Calculated properties

Crystal; Space group; System; Functional; Remark; Result
ordered MgS0.4Te0.6; I-4m2, no. 119; +5.4% shear strain between [110] and [001]; OFR2; -; "strain energy 5.015 meV/atom; τ_shear 1.077 GPa"
SrSb2SnO6; R3; +4.5% uniaxial strain along [0001], other dimensions held; PBEsol; -; "strain energy 2.287 meV/atom; σ_uniaxial (tensile > 0) 1.036 GPa"
Na; Im-3m, no. 229; -2.25% biaxial strain in the (111) plane; r2SCAN; doubtful: the k-mesh, or the interpolation on it, may be too coarse; strain energy 1.423 meV/atom
Zr8AgAuIn2; C2/m; +1% biaxial strain in the (001) plane; PET-MAD-S 1.6 (machine-learned potential); doubtful: it relaxed to a cell whose proportions differ from the given one's by over 8%; "strain energy 0.252 meV/atom; mean in-plane stress σ_∥ (positive = tensile) 0.111 GPa"
Mg3Mn3Se4Te2; P3m1, no. 156; +1% biaxial strain in the (0001) plane; CHGNet 0.3.0+D3(BJ) (machine-learned potential); not the ground state; "strain energy 0.611 meV/atom; mean in-plane stress σ_∥ (positive = tensile) 0.334 GPa"
GaBP2; P3m1, no. 156; +3% biaxial strain in the (0001) plane; revTPSS; -; "strain energy 19.84 meV/atom; mean in-plane stress σ_∥ (positive = tensile) 6.568 GPa"
ordered Sn0.6Ge0.4S2; P-3m1, no. 164; -0.8% biaxial strain in the (0001) plane; rev-vdW-DF2; -; "strain energy 1.253 meV/atom; mean in-plane stress σ_∥ (positive = tensile) -1.165 GPa"
KAlSbH; R3m; -1% biaxial strain in the (0001) plane; r2SCAN; -; "strain energy 1.456 meV/atom; mean in-plane stress σ_∥ (positive = tensile) -0.909 GPa"
Mg4CuGa; I422; -3% biaxial strain in the (100) plane; r2SCAN+SOC; doubtful; strain energy 6.352 meV/atom
B4N2PAs; R3m; +2.4% uniaxial strain along [11-20], other dimensions held; r2SCAN; -; "strain energy 5.327 meV/atom; σ_uniaxial (tensile > 0) 7.352 GPa"
MgCd2SeSTe; Cm, no. 8; +3% biaxial strain in the (001) plane, other dimensions held; r2SCAN; -; "strain energy 16.44 meV/atom; mean in-plane stress σ_∥ (positive = tensile) 2.864 GPa"
2H-WTe2; P63/mmc; +2.4% biaxial strain in the (0001) plane; LDA; -; "strain energy 13.80 meV/atom; mean in-plane stress σ_∥ (positive = tensile) 3.707 GPa"